Within optB86b-vdW, Hf2Ti2N3 (I4/mmm) (remark: doubtful: it includes the strain energy of another functional's geometry) is found to have a ΔHf of -1.71 eV atom⁻¹. MgY3C (Pm-3m) (+3% uniaxial strain along [110], other dimensions held) was studied in SevenNet-0 (machine-learned potential), where its lowest optical-branch frequency at the BZ center (negative for an imaginary mode) equals 95.12 cm⁻¹. Within r2SCAN, CsGaSe2 (C2/c) (at 1.5 GPa) is found to have an εs of 7.4. Rb2AcYS4 (P2/m) (on the lattice of Rb2AcYSe4) was studied in PBEsol (remark: without LO-TO splitting), where its ω_max(Γ) equals 239 cm⁻¹. Within r2SCAN, Ti5Ag3 (P-4m2) is found to have a magnetic moment per atom of 0.38 μB per atom. Within HSE06, W2RuNi (Pmm2) (+2% uniaxial strain along [001], other dimensions held) (remark: without LO-TO splitting) is found to have an ω_max(Γ) of 228 cm⁻¹. Within PBEsol, ordered Ga0.4Al0.6N (I4/mmm) (+2.4% shear strain between [110] and [001]) is found to have a total energy per atom referenced to zero strain of 4.150 meV/atom and a τ_shear of 6.326 GPa. Within HISS, LiFeF4 (I-4) is found to have a modulus of rigidity (Hill average) of 4.65 GPa, a modulus of elasticity (Hill average) of 11.48 GPa, an elastic tensor component C11 of 15.55 GPa, an elastic tensor component C12 of -0.77 GPa, an elastic tensor component C13 of 5.71 GPa and an elastic tensor component C33 of 12.84 GPa. Ca2Pd3Si (R-3m) was studied in r2SCAN, where its ρab (phonon-limited, 300 K) equals 16.46 micro-ohm cm, its phonon-limited electrical resistivity ρc at 300 K equals 7.810 micro-ohm cm, its dimensionless electron–phonon coupling λel-ph equals 0.157 and its average distance an electron travels between collisions at 300 K equals 19.80 nm. BaSrTiS4 (P2_1/m) was studied in r2SCAN, where its CBM effective mass equals 1.32 mₑ. Within r2SCAN+SOC, HfTaW (Imma) is found to have a ΔHf of -0.06 eV atom⁻¹. Ti2V2Ru (R-3m) was studied in PBEsol, where its electronic density of states near the Fermi level (within about 0.2 eV) equals 1.237 states/eV per atom, its modulus of rigidity (Hill average) equals 53.73 GPa, its modulus of elasticity (Hill average) equals 146.6 GPa, its elastic tensor component C11 equals 250.8 GPa, its elastic tensor component C12 equals 127.5 GPa and its elastic tensor component C13 equals 146.9 GPa. HfZrPt2S6Se2 (Cm) was studied in rVV10, where its mean atomic volume equals 22.0 Å³ per atom. Pb3ZnS3Se (P3m1) was studied in PBEsol, where its ΔHf equals -0.41 eV atom⁻¹. Y3CuAl3Sn2 (P-62m) was studied in r2SCAN, where its ρab (phonon-limited, 300 K) equals 28.42 micro-ohm cm, its phonon-limited electrical resistivity ρc at 300 K equals 34.55 micro-ohm cm, its dimensionless electron–phonon coupling λel-ph equals 0.345 and its average distance an electron travels between collisions at 300 K equals 7.311 nm. Within PBEsol, Pt2Al3 (I4/mmm) is found to have a mean atomic volume of 14.7 Å³ per atom. Within HSE06+BSE, YAgO2 (C2/m) is found to have an electron–hole binding energy of the lowest direct excitonic state of 0.599 eV, an energy of the lowest optically active exciton of 3.858 eV and a 589 nm refractive index with excitonic contributions included of 2.366. wolframite NiWO4 (-1% biaxial strain in the (001) plane) was studied in PBEsol+DMFT (remark: not the ground state), where its largest long-lived d-shell local moment in the paramagnetic state equals 1.843 μ_B and its max. d-shell μ_inst equals 1.891 μ_B. TiZr3SeTe7 (Pm) was studied in r2SCAN+D3(BJ), where its lowest optical-branch frequency at the BZ center (negative for an imaginary mode) equals 24.89 cm⁻¹. Within r2SCAN, SrMgCu2Ag2 (P-3m1) (remark: without LO-TO splitting) is found to have an ω_max(Γ) of 210 cm⁻¹. Within MN12-SX, SrMg2N2 (P-3m1) (+0.75% uniaxial strain along [1-100]) is found to have a calculated band gap of 3.07 eV. C40 VSi2 (P6_222) was studied in PBEsol, where its electronic density of states near the Fermi level (within about 0.2 eV) equals 0.587 states/eV per atom. MgHg2Se3 (P6_3mc) was studied in OFR2 (remark: doubtful: the gap is so narrow that the bands may be crossed or inverted), where its calculated minimum direct energy gap equals 0.028 eV. RbBa2O6At (R-3) was studied in r2SCAN+D3(BJ)-ATM, where its ΔHf equals -1.83 eV atom⁻¹.